DFT results

Ba6RhSb2 [P31m, trigonal], Va(Ba)^0 defect (12-fold site), supercell size: 27 atoms, reference: pure elements / DFT-r2SCAN (remark: doubtful: it includes the strain energy of another functional's geometry) / E_f 0.06 eV
Ta3Nb5P8 [Cm, monoclinic], Va(P)^0 defect (site 4 of 8), supercell size: 32 atoms, reference: pure elements / DFT-PBEsol / E_f 4.54 eV
Hf4ZrS6Se4 [P3m1, trigonal], Zr(Hf)^0 defect (site 2 of 4), supercell size: 45 atoms, reference: pure elements / optPBE-vdW (remark: doubtful: it includes the strain energy of another functional's geometry) / E_f 0.05 eV
TaBi6O12 [R-3, rhombohedral], Bi(i)^0 defect, supercell size: 38 atoms, reference: pure elements / DFT-r2SCAN (remark: doubtful: the reference from which the result counts may be unsound) / E_f 1.40 eV